hydroxylated (-111) surface of monoclinic ZrO2 with 4.5 bridging OH groups per nm², surface Zr atom (bonded to 6 O, and to N of the adsorbate; 1.4 Å below the adsorbate-free surface's top heavy atom; one of 2 alike) beside intact adsorbed Ti(NMe2)4, surface coverage 0.75 nm⁻² by PBEsol ΔSCF on r2SCAN+rVV10 geometries (remark: its lab check passed, but had no case like this; its calibration, in a metal, may not carry over; a bond of the surface opens; less sure for a transition metal in a compound) => E_B(Zr 3d5/2) (adsorbate-free surface E_vac = 0, calibrated to one experimental line) 185.51 eV
amorphous SiO2 surface with 4.1 OH nm⁻², etch step (*O)3SiF + HF(g) + NH3(g) → (*O)2SiF2 + *OH + NH3(g) (HF breaking the Si-O back bond, with NH3 as the proton's relay), initial Si site coordination: 1 F at 1.59 Å + 3 O at 1.60/1.63/1.63 Å, A_cell = 1.45 nm² by transition-state theory on rev-vdW-DF2//r2SCAN+rVV10 (remark: r2SCAN+rVV10 missed its lab check on barriers; one patch of a glass that a learned potential made; one site of one small amorphous model; the products lie above the transition state; the reference surface relaxed to a lower form; the surface is metastable, as it has a lower form) => lg(k/s⁻¹) at 25 °C, reactant already adsorbed 3.4, lg(k/s⁻¹) at 250 °C, reactant already adsorbed 7.6, lg(k/s⁻¹) at 600 °C, reactant already adsorbed 9.9